At the r2SCAN+U level, Ba2LaUO6 [I4/m] shows a mean Bader basin volume (Ba) of 25.0 Å³, a mean Bader basin volume (La) of 18.1 Å³, a mean Bader basin volume (U) of 15.1 Å³ and a mean Bader basin volume (O) of 15.5 Å³.
At the r2SCAN level, HfCu4ZnAl2 [R-3m] shows a mean Bader basin volume (Hf) of 14.1 Å³, a mean Bader basin volume (Cu) of 16.7 Å³, a mean Bader basin volume (Zn) of 12.4 Å³ and a mean Bader basin volume (Al) of 8.9 Å³.
According to r2SCAN, the Ta-Mo compound Ta4Mo3 [I4/mmm] has a mean Bader basin volume (Ta) of 16.1 Å³ and a mean Bader basin volume (Mo) of 17.8 Å³.
According to r2SCAN+rVV10, Cs3Cd(NO3)I4 [Pnma] has a mean Bader basin volume (Cs) of 38.7 Å³, a mean Bader basin volume (Cd) of 21.7 Å³, a mean Bader basin volume (N) of 6.1 Å³, a mean Bader basin volume (I) of 54.4 Å³ and a mean Bader basin volume (O) of 17.4 Å³.
According to r2SCAN, Gd2Fe2I [P63/mmc] has a mean Bader basin volume (Gd) of 20.5 Å³, a mean Bader basin volume (Fe) of 20.6 Å³ and a mean Bader basin volume (I) of 41.5 Å³.
At the r2SCAN level, the Mg-Ni-Sn compound Mg2NiSn [P63/mmc] shows a mean Bader basin volume (Mg) of 6.9 Å³, a mean Bader basin volume (Ni) of 27.9 Å³ and a mean Bader basin volume (Sn) of 30.7 Å³.
According to r2SCAN+U, Ba2ZnFeO6 [Fm-3m] has a mean Bader basin volume (Ba) of 20.3 Å³, a mean Bader basin volume (Zn) of 8.4 Å³, a mean Bader basin volume (Fe) of 6.4 Å³ and a mean Bader basin volume (O) of 11.8 Å³.
At the r2SCAN+rVV10 level, (I2)(AsF6) [C2/m] shows a mean Bader basin volume (As) of 5.0 Å³, a mean Bader basin volume (I) of 36.0 Å³ and a mean Bader basin volume (F) of 15.3 Å³.
According to r2SCAN+rVV10, lanthanum yttrium selenide (La5Y3Se8) [R-3m] has a mean Bader basin volume (La) of 23.4 Å³, a mean Bader basin volume (Y) of 16.3 Å³ and a mean Bader basin volume (Se) of 32.0 Å³.
At the r2SCAN+rVV10 level, ScSbTe [Pnma] shows a mean Bader basin volume (Sc) of 12.2 Å³, a mean Bader basin volume (Sb) of 28.6 Å³ and a mean Bader basin volume (Te) of 34.8 Å³.
At the r2SCAN level, the Y-Sc-Au compound Y2ScAu2 [P4/mbm] shows a mean Bader basin volume (Y) of 16.5 Å³, a mean Bader basin volume (Sc) of 19.4 Å³ and a mean Bader basin volume (Au) of 34.1 Å³.
According to r2SCAN, NbNi2Pd3 [Cmmm] has a mean Bader basin volume (Nb) of 12.3 Å³, a mean Bader basin volume (Ni) of 11.9 Å³ and a mean Bader basin volume (Pd) of 15.6 Å³.
According to r2SCAN, titanium palladium carbide (Ti3PdC) [I4/mcm] has a mean Bader basin volume (Ti) of 10.3 Å³, a mean Bader basin volume (Pd) of 26.6 Å³ and a mean Bader basin volume (C) of 13.6 Å³.
At the r2SCAN level, the Cr-Ru-Ga compound CrRu5Ga4 [P4/mmm] shows a mean Bader basin volume (Cr) of 9.6 Å³, a mean Bader basin volume (Ru) of 16.2 Å³ and a mean Bader basin volume (Ga) of 10.8 Å³.
At the r2SCAN level, Gd6H2C3O [C2/m] shows a mean Bader basin volume (Gd) of 17.8 Å³, a mean Bader basin volume (H) of 10.6 Å³, a mean Bader basin volume (C) of 18.3 Å³ and a mean Bader basin volume (O) of 14.6 Å³.
At the r2SCAN level, barium gallium aluminum germanide (Ba2GaAl4Ge3) [P-4m2] shows a mean Bader basin volume (Ba) of 26.1 Å³, a mean Bader basin volume (Ga) of 26.4 Å³, a mean Bader basin volume (Al) of 13.8 Å³ and a mean Bader basin volume (Ge) of 32.0 Å³.